Calculated properties

r2SCAN+rVV10 gives a surface Hf atom (bonded to 6 O, and to O of the adsorbate; 2.0 Å below the adsorbate-free surface's top heavy atom) beside intact adsorbed hexafluoroacetylacetone (enol) on hydroxylated monoclinic HfO2 (-111) facet with 2.3 terminal OH and 2.3 μ-OH groups per nm² (adsorbed at an areal density of 0.76/nm²) (remark: at best metastable, as a reacted form is lower; a bond of the surface opens) a shortest bond length Hf-O of 2.07 Å, a longest bond length Hf-O of 2.23 Å and a bond length Hf-O (to the adsorbate) of 2.11 Å.
r2SCAN+rVV10 predicts that a Hf atom (in C2H8GaHfO3; bonded to 3 O, and to 2 O of the surface) of the adsorbed product of the step Hf-O-H* + GaMe3 → Hf-O-GaMe2* + CH4 (earlier: HfCl4 binds at O-H and loses Cl as HCl, then H2O replaces the grafted group's Cl with OH, releasing HCl (three times)) on α-cristobalite SiO2(101) slab with single (Q3) silanols at a coverage of 4.9 nm⁻² (adsorbed at an areal density of 0.61/nm²) (remark: the product may have lower forms) has a shortest bond length Hf-O of 1.95 Å, a longest bond length Hf-O of 2.03 Å, a shortest bond length Hf-O (to the surface) of 1.94 Å, a longest bond length Hf-O (to the surface) of 2.29 Å and a height above the adsorbate-free surface's top heavy atom of 1.1 Å.